Computed values

- cubic Y₂O₃, yttrium monovacancy, Y site with 6 O ligands, mean bond length 2.28 Å, net spin moment 2 μB when the charge is +1 and 1 μB when it is 0: HISS (remark: the carrier changes its orbital on the way; the host also self-traps holes; such barriers missed their lab check, and real ones can be far lower) Marcus capture barrier (hole capture at charge 0) 0.00 eV